First-principles data

formula, symmetry, functional, remark, "energy of mixing ΔE_mix (reference states: Ca2MoAgO6 and Sr2MoAgO6, both in space group C2/m) [meV per atom]"
SrCaMoAgO6, "Cm, monoclinic", DFT-r2SCAN, doubtful: the cell and its end members may not have kept one structure, 5.223